Computed values

CaSeSrTe (R3m) | r2SCAN+rVV10 | shear modulus 28 GPa | modulus of elasticity 70 GPa
beta-SiZr (Cmcm) | r2SCAN meta-GGA | shear modulus 98 GPa | modulus of elasticity 242 GPa
Ba6Ga2TeO12 (C2/m) | r2SCAN+rVV10 | shear modulus 42 GPa | modulus of elasticity 110 GPa
AlFr<sub>6</sub>Sb<sub>3</sub> (P2<sub>1</sub>/m) | r2SCAN+rVV10 | shear modulus 9 GPa | modulus of elasticity 23 GPa
Mg<sub>5</sub>Mn<sub>2</sub>O<sub>8</sub> (Immm) | r2SCAN+U | shear modulus 103 GPa | modulus of elasticity 251 GPa
BaNb<sub>7</sub>O<sub>9</sub> (P4/mmm) | r2SCAN meta-GGA | shear modulus 131 GPa | modulus of elasticity 328 GPa
CsY3Zr5N9 (P3m1) | r2SCAN+rVV10 | shear modulus 110 GPa | modulus of elasticity 273 GPa
Al<sub>2</sub>O<sub>3</sub> (P-31m) | r2SCAN meta-GGA | shear modulus 54 GPa | modulus of elasticity 134 GPa [experiment: Al2O3 (R-3c): shear modulus 162 GPa (isotropic average); Al2O3 (phase not stated): Young's modulus 390 GPa (filament)]
RuOF2 (Cmmm) | r2SCAN meta-GGA | shear modulus 27 GPa | modulus of elasticity 68 GPa
thortveitite-type Mn<sub>2</sub>O<sub>7</sub>V<sub>2</sub> | r2SCAN+U | shear modulus 34 GPa | modulus of elasticity 92 GPa
O<sub>5</sub>SeSn (C2/c) | r2SCAN+rVV10 | shear modulus 29 GPa | modulus of elasticity 76 GPa
KO<sub>3</sub>Tc (Pm-3m) | r2SCAN meta-GGA | shear modulus 124 GPa | modulus of elasticity 308 GPa
F<sub>40</sub>Ge<sub>2</sub>Mg<sub>3</sub>Zn<sub>15</sub> (P1) | r2SCAN meta-GGA | shear modulus 35 GPa | modulus of elasticity 94 GPa
Al<sub>2</sub>O<sub>5</sub>Si (Pnnm) | r2SCAN meta-GGA | shear modulus 98 GPa | modulus of elasticity 243 GPa [experiment: shear modulus 97.7 GPa (andalusite, single crystal, Reuss average from single-crystal constants, Brillouin scattering); Al2O5Si (sillimanite, Pnma): Young's modulus 236 GPa (single crystal, isotropic average)]
Ni<sub>2</sub>SeSnTe<sub>2</sub> (P2<sub>1</sub>) | r2SCAN meta-GGA | shear modulus 46 GPa | modulus of elasticity 118 GPa
Hf<sub>2</sub>LaN<sub>10</sub>Ta<sub>2</sub>Y<sub>3</sub> (Pm) | r2SCAN meta-GGA | shear modulus 107 GPa | modulus of elasticity 269 GPa
Er<sub>4</sub>Mg<sub>3</sub>Si<sub>2</sub> (Cmmm) | r2SCAN meta-GGA | shear modulus 43 GPa | modulus of elasticity 104 GPa
Mo<sub>2</sub>N (I4<sub>1</sub>/amd) | r2SCAN meta-GGA | shear modulus 92 GPa | modulus of elasticity 252 GPa [experiment: Mo2N (fcc, Fm-3m): Young's modulus 401 GPa (film, nanoindentation)]
Be<sub>2</sub>F<sub>6</sub>Mg (C2/c) | r2SCAN meta-GGA | shear modulus 9 GPa | modulus of elasticity 21 GPa
Tl3CdICl4 (C2/m) | r2SCAN+rVV10 | shear modulus 5 GPa | modulus of elasticity 13 GPa
YPtPb (P-62m) | GGA-PBEsol | shear modulus 38 GPa | modulus of elasticity 101 GPa
Br<sub>2</sub>CaO<sub>2</sub>Pb<sub>2</sub> (C2/m) | r2SCAN+rVV10 | shear modulus 15 GPa | modulus of elasticity 39 GPa
In<sub>2</sub>SeTe<sub>2</sub> (Imm2) | r2SCAN+rVV10 | shear modulus 14 GPa | modulus of elasticity 36 GPa
Th3Pt3Sb4 (I-43d) | r2SCAN meta-GGA | shear modulus 60 GPa | modulus of elasticity 155 GPa
AsIn<sub>2</sub>Sb (I-42d) | r2SCAN+rVV10 | shear modulus 25 GPa | modulus of elasticity 65 GPa
O<sub>2</sub>Si (I4<sub>1</sub>/amd) | r2SCAN meta-GGA | shear modulus 19 GPa | modulus of elasticity 52 GPa [experiment: O2Si (amorphous): Young's modulus 70 GPa (293 K); O2Si (amorphous, silica glass): shear modulus 31.2 GPa]
PbMgCl6 (P-31c) | r2SCAN meta-GGA | shear modulus 6 GPa | modulus of elasticity 16 GPa
SiTi<sub>2</sub> (Immm) | r2SCAN meta-GGA | shear modulus 58 GPa | modulus of elasticity 155 GPa
AcBeGe (P6<sub>3</sub>/mmc) | r2SCAN meta-GGA | shear modulus 61 GPa | modulus of elasticity 143 GPa
Ba<sub>7</sub>Cu<sub>4</sub>Ir<sub>4</sub>O<sub>24</sub>Pb (P2) | r2SCAN+U | shear modulus 53 GPa | modulus of elasticity 138 GPa
BiO<sub>3</sub>Sb (Imma) | r2SCAN meta-GGA | shear modulus 16 GPa | modulus of elasticity 39 GPa
AuMg<sub>2</sub>Pt<sub>7</sub> (P4/mmm) | r2SCAN meta-GGA | shear modulus 64 GPa | modulus of elasticity 175 GPa